DFT results

Task: estimate the HSE06 result for a Sc–P defect pair (ScSi–PSi) in 4H-silicon carbide (P6₃mc) (4H polytype, charge +1, spin 1/2, on the quasi-cubic site of Si and the quasi-cubic site of Si, about C1 symmetry, nucleus: C with 3 Si at 1.86 to 1.88 Å and 1 Sc at 2.15 Å, with the most spin).
Answer: ¹³C hyperfine tensor eigenvalue with the smallest absolute value 4.71 MHz, ¹³C hyperfine tensor eigenvalue with the second-largest absolute value 4.82 MHz, ¹³C hyperfine principal value Azz (largest in magnitude) 158 MHz and core polarisation term of the ¹³C isotropic HFCC -58.8 MHz

Task: estimate the HSE06 result for a vacancy–O defect pair (VC–OC) in cubic diamond (carbon) (charge +1, spin 1/2, about Cs symmetry, nucleus: C with 4 C at 1.54 to 1.56 Å, 4.4 Å from the atom with the most spin) (remark: may be spin-contaminated).
Answer: ¹³C hyperfine tensor eigenvalue with the smallest absolute value -16.6 MHz, ¹³C hyperfine tensor eigenvalue with the second-largest absolute value -16.8 MHz, ¹³C hyperfine principal value Azz (largest in magnitude) -27.1 MHz and core polarisation term of the ¹³C isotropic HFCC 3.63 MHz